DFT results

## MnAs$_2$PO$_9$ in C2/c, no. 15
PBE+U results
formation energy from the elements: -1.93 eV/atom

## S in R$\bar{3}$m, no. 166
r2SCAN results
remark: doubtful: it includes the strain energy of another functional's geometry
relative energy E$_{rel}$ (reference: P3221 structure): 625.5 meV atom⁻¹

## CdSnPAs in R3m, no. 160
PBE+D3(BJ) results
remark: doubtful: differences from other cells or methods may come from unequal k-meshes, smearings or other settings
lowest ω$_{opt}$(Γ) (< 0 if imaginary): 45.29 cm⁻¹

## SiWO$_5$ in Amm2, no. 38
PET-OMat-S (machine-learned potential) results
mean atomic volume: 12.0 Å3/atom

## LaYAl$_2$O$_6$ (lanthanum yttrium aluminum oxide) in P4/mmm, no. 123
SevenNet-l3i5 (machine-learned potential) results
second-order elastic constant C$_{44}$: 135.3 GPa
Poisson's ratio (Voigt–Reuss–Hill average): 0.257
polycrystalline P-wave velocity: 7.745 km/s
polycrystalline transverse sound velocity: 4.428 km/s
θ$_D$ from the mean sound velocity: 664.9 K

## AlB$_3$N$_2$P$_2$ in P3m1, no. 156
SevenNet-0 (machine-learned potential) results
lowest ω$_{opt}$(Γ) (< 0 if imaginary): 115.6 cm⁻¹

## wurtzite AlN in P6$_3$mc, no. 186, on the lattice of GaN
PBEsol results
static dielectric constant κ: 9.6
measured: unstrained AlN (P63mc): static permittivity = 9 (approximate)

## GeSi$_2$O$_6$ in C2, no. 5
rigid-ion Morse (force field) results
mean atomic volume: 13.7 Å3/atom